Calculated properties

According to r2SCAN+rVV10, a (001)-oriented surface of Sb₂S₃ (antimony trisulfide) (space group P1̄, no. 2) (terminated by S over S and Sb) has an outer atoms move out from slab middle (S) of 0.00 Å.
At the DFT (r2SCAN) level, V₅SiC₂(102) surface (space group I4/mcm, no. 140) (terminated by C over V) shows an outer atoms move out from slab middle (C) of -0.05 Å.
At the DFT (r2SCAN) level, Ba₃Te₄O₁₁(001) surface (space group P1̄, no. 2) (terminated by Te over BaO₃) shows an outer atoms move out from slab middle (Te) of 0.12 Å.
At the DFT (r2SCAN) level, the (100) surface of Cs (space group Fm-3m) (ending in half a plane of Cs over Cs) shows an outer atoms move out from slab middle (Cs) of -0.12 Å.
According to DFT (r2SCAN), a (100)-oriented surface of GdGaO₃ (gadolinium orthogallate) (space group Pnma, no. 62) (terminated by 2 O over Gd) has an outer atoms move out from slab middle (O) of -0.21 Å.
According to DFT (r2SCAN), BaMgZn₂Al(112) surface (space group I4̄m2, no. 119) (terminated by Zn over BaMgAl) has an outer atoms move out from slab middle (Zn) of -0.49 Å.
At the DFT (r2SCAN) level, Zr₄CuO₂(100) surface (space group Cmcm, no. 63) (terminated by Zr₄CuO₂ over Zr₄CuO₂) shows an outer atoms move out from slab middle (Cu) of 0.13 Å and an outer atoms move out from slab middle (O) of -0.16 Å.
At the DFT (r2SCAN) level, a (201)-oriented surface of CsSbF₄ (cesium tetrafluoroantimonate(III)) (space group Pbam, no. 55) (terminated by a half layer of F over F) shows an outer atoms move out from slab middle (F) of -0.30 Å.
According to DFT (r2SCAN), Mn₃ZnC(110) surface (space group Pm3̄m, no. 221) (terminated by a half layer of Mn over MnZnC) has an outer atoms move out from slab middle (Mn) of -0.31 Å.
At the DFT (r2SCAN) level, La₂ZnGa₁₀(001) surface (space group I4/mmm, no. 139) (terminated by a half layer of Zn over 2 Ga) shows an outer atoms move out from slab middle (Zn) of -0.21 Å.
According to DFT (r2SCAN), the (110) surface of Ru2FeSn (space group Fm-3m) (ending in Ru2FeSn over Ru2FeSn) has an outer atoms move out from slab middle (Fe) of -0.11 Å, an outer atoms move out from slab middle (Ru) of -0.09 Å and an outer atoms move out from slab middle (Sn) of 0.20 Å.
At the DFT (r2SCAN) level, a (011̄2)-oriented surface of icosahedral boron arsenide (B₆As) (terminated by 3 B over As) shows an outer atoms move out from slab middle (B) of -0.18 Å.
At the DFT (r2SCAN) level, CaPtGe₂(100) surface (space group Cmcm, no. 63) (terminated by CaPtGe₂ over CaPtGe₂) shows an outer atoms move out from slab middle (Ge) of 0.16 Å and an outer atoms move out from slab middle (Pt) of -0.18 Å.
At the DFT (r2SCAN) level, Ca₄InO₅(100) surface (space group I4/m, no. 87) (terminated by a half layer of InO over CaO) shows an outer atoms move out from slab middle (In) of 0.38 Å and an outer atoms move out from slab middle (O) of -0.32 Å.
At the DFT (r2SCAN) level, the (102) surface of AgCuPO4 (space group Pbca) (ending in AgO over half a plane of O, half a plane of O, P, Cu, PO and 2 O) shows an outer atoms move out from slab middle (Ag) of -0.50 Å and an outer atoms move out from slab middle (O) of -0.45 Å.
At the DFT (r2SCAN) level, TmRuB₂(100) surface (space group Pnma, no. 62) (terminated by Ru over 2 B) shows an outer atoms move out from slab middle (Ru) of -0.16 Å.
At the DFT (r2SCAN) level, YPd₂Si₂(103) surface (space group I4/mmm, no. 139) (terminated by Pd over Si) shows an outer atoms move out from slab middle (Pd) of -0.26 Å.
At the DFT (r2SCAN) level, the (10-11) surface of hexagonal Mn3Ge (space group P63/mmc) (ending in 2 Mn over MnGe) shows an outer atoms move out from slab middle (Mn) of -0.03 Å.
According to r2SCAN+U, SrZnNiF₆(101̄2) surface (space group P3̄1c, no. 163) (terminated by 2 F over 2 F and ZnNi) has an outer atoms move out from slab middle (F) of -0.05 Å.
At the DFT (r2SCAN) level, the (10-10) surface of IrAl3 (space group P63/mmc) (ending in half a plane of Al over IrAl2) shows an outer atoms move out from slab middle (Al) of -0.07 Å.
At the DFT (r2SCAN) level, Mg₂ZnN₂(001) surface (space group I4/mmm, no. 139) (terminated by Mg over N) shows an outer atoms move out from slab middle (Mg) of -0.06 Å.
At the r2SCAN+U+rVV10 level, a (111)-oriented surface of CsWCl₆ (cesium hexachlorotungstate(V)) (space group C2/c, no. 15) (terminated by Cl over Cl, Cl, Cl and Cs) shows an outer atoms move out from slab middle (Cl) of 0.02 Å.
At the DFT (r2SCAN) level, the (010) surface of SrSiN2 (space group P21/c) (ending in Sr over N) shows an outer atoms move out from slab middle (Sr) of -0.19 Å.
At the DFT (r2SCAN) level, ZrFeSi(100) surface (space group Pnma, no. 62) (terminated by Zr over Fe) shows an outer atoms move out from slab middle (Zr) of -0.24 Å.
According to DFT (r2SCAN), Ba₂VN₃(010) surface (space group Cmce, no. 64) (terminated by Ba over N) has an outer atoms move out from slab middle (Ba) of -0.16 Å.
According to DFT (r2SCAN), Zr₅Ge₃(101̄1) surface (space group P6₃/mcm, no. 193) (terminated by a half layer of Zr over Ge) has an outer atoms move out from slab middle (Zr) of -0.27 Å.
According to DFT (r2SCAN), K₄Mo₂O₆S₂·3H₂O(110) surface (space group C2/c, no. 15) (terminated by H over O) has an outer atoms move out from slab middle (H) of 0.06 Å.
At the DFT (r2SCAN) level, Ba₂F₅(110) surface (space group Ibam, no. 72) (terminated by F over Ba) shows an outer atoms move out from slab middle (F) of 0.05 Å.
According to DFT (r2SCAN), Sc₃AgN(101) surface (space group I4/mcm, no. 140) (terminated by a half layer of ScAg over Sc) has an outer atoms move out from slab middle (Sc) of -0.30 Å and an outer atoms move out from slab middle (Ag) of -0.13 Å.
According to r2SCAN+rVV10, AuP₁₀(011) surface (space group P1̄, no. 2) (terminated by P over 3 P) has an outer atoms move out from slab middle (P) of -0.03 Å.
According to DFT (r2SCAN), Sr₂CoAuN(110) surface (space group P4/mmm, no. 123) (terminated by a half layer of Sr over CoAuN) has an outer atoms move out from slab middle (Sr) of -0.17 Å.
At the DFT (r2SCAN) level, Hf₄CuP(001) surface (space group P4/mcc, no. 124) (terminated by a half layer of CuP over 4 Hf) shows an outer atoms move out from slab middle (Cu) of 0.07 Å and an outer atoms move out from slab middle (P) of -0.26 Å.